At the PBEsol level, lead substituting for gallium in rhombohedral Ga₃Zn₃Hf (R3̄m, no. 166) (substitution level 1/12) shows a density of states within about 0.4 eV of the Fermi level of 0.263 states/eV per atom.
At the ωB97X level, iron substituting for germanium in monoclinic Ba₂GeSe₄ (P2₁/m, no. 11) (substitution level 1/4) (remark: doubtful) shows a calculated widest gap near the Fermi level of 5.712 eV and a calculated gap between filled and empty levels of 5.712 eV.
According to rev-vdW-DF2, the (0001) surface plane of rhombohedral Al₄Co₂Ir (R3̄m, no. 166) (film 12.9 angstroms in thickness) (remark: doubtful: it includes the strain energy of another functional's geometry) has a surface energy of 1.94 J/m².
At the vdW-DF-C09 level, 1T-NbS2 (P-3m1) shows a density of states within about 0.4 eV of the Fermi level of 0.533 states/eV per atom.
According to HSE06, orthorhombic Hg₃Mg₂Te₃SSe (C222₁, no. 20) has a density of 6.107 g/cm³, a mean distance to the nearest neighbour of 2.657 Å, a lattice constant a of 6.308 Å, a lattice constant b of 31.23 Å, a lattice constant c of 6.316 Å and a mean distance from S to its 4 nearest neighbours of 2.605 Å.
At the LDA level, Sb substituting for Te (next to 3 Ti) in TiMnTe4 (P-3m1) (1 in 16) shows a density of states within about 0.4 eV of the Fermi level of 0.670 states/eV per atom, a spin polarisation near the Fermi level of -19.54 %, a net spin moment of the cell of 10.82 μB and a largest spin moment on one atom of 2.869 μB.
According to SCAN+rVV10, rhombohedral Ga₂YLaO₆ (R32, no. 155) has an electron effective mass of 0.51 electron masses.
According to HSE06, the (010) surface plane of monoclinic LaRb₃Cl₆ (C2/m, no. 12) (film 16.0 angstroms in thickness) has a surface energy of 0.11 J/m².
At the HSE06 level, CsRbAg6Te2S2 (Cm) shows a formation energy of -0.50 eV per atom.
At the MACE-MPA-0 (machine-learned potential) level, Zr3Ni4SiGe3 (Imm2) shows a transverse speed of sound in a polycrystal of 3.447 km/s and an elastic Debye temperature of 462.0 K.
According to LAK, orthorhombic MoW₃Si₈ (Cmmm, no. 65) has a density of states within about 0.4 eV of the Fermi level of 0.094 states/eV per atom.
According to HSE12s, the (010) surface of InGaNAs (Cm) (7.4 Å film) (remark: doubtful: this k-mesh is coarse for a metal) has an electron affinity of 4.29 eV.
At the r2SCAN+SOC level, the (001) surface of ZrPtGa2 (Pnma) (9.8 Å film) (remark: doubtful: it includes the strain energy of another functional's geometry) shows a surface energy of 1.89 J/m².
According to r2SCANh, K substituting for Sr in Sr2CuSi2O7 (P-421m) (1 in 8) has a calculated widest gap near the Fermi level of 2.171 eV, a calculated gap between filled and empty levels of 0.000 eV, a net spin moment of the cell of 5 μB and a largest spin moment on one atom of 0.836 μB.
At the LDA level, a substitutional magnesium dopant (site 1 of 2) in 4H-Ag (substitution level 1/48) (remark: doubtful: it includes the strain energy of another functional's geometry) shows a substitution energy of -0.73 eV.
At the PET-MAD-S 1.6 (machine-learned potential) level, a neutral vacant tungsten site (site 1 of 5) in trigonal AlW₅N₆ (P3m1, no. 156) (48-atom host supercell, chemical potentials taken from the elemental phases) shows a formation energy of 1.11 eV.
At the PBEsol level, hexagonal Rh₃BaGe₂ (P6/mmm, no. 191) shows a shear modulus (Hill average) of 75.52 GPa, a Young's modulus (Hill average) of 192.4 GPa, an elastic constant C11 of 223.5 GPa, an elastic constant C12 of 67.54 GPa, an elastic constant C13 of 110.6 GPa and an elastic constant C33 of 277.6 GPa.
At the MACE-MPA-0 (machine-learned potential) level, the (110) surface of YSO (Cmce) (7.7 Å film) shows a surface energy of 0.96 J/m².
According to r2SCAN, Mn substituting for Cr (3-fold site) in Cr23C6 (Fm-3m) (1 in 23) has a substitution energy of 0.13 eV.
According to SevenNet-l3i5+D3(BJ) (machine-learned potential), the (010) surface plane of monoclinic BiScCa₂O₆ (P2₁/c, no. 14) (film 5.8 angstroms in thickness) has a surface energy of 1.39 J/m².
At the HSE06 level, the (100) surface plane of monoclinic BaPt₂GeBi (P2₁/m, no. 11) (film 19.1 angstroms in thickness) shows a work function of 3.59 eV.
According to HSE06@PBE, a 2D form of orthorhombic BiSbS₂I₂ (Pmn2₁, no. 31) (thickness of 2 layers) has an electron affinity of 3.78 eV.
At the PBEsol level, a 2D form of GaIn₃Te₂Se₂ shows an energy of mixing from In3GaSe4 and In3GaTe4 as such sheets of 14.01 meV/atom.
At the PET-OMat-S (machine-learned potential) level, tetragonal AlPt₂Mg (P4/mmm, no. 123) shows a shear modulus (Hill average) of 61.66 GPa, a Young's modulus (Hill average) of 161.7 GPa, an elastic constant C11 of 226.0 GPa, an elastic constant C12 of 83.70 GPa, an elastic constant C13 of 116.3 GPa and an elastic constant C33 of 198.1 GPa.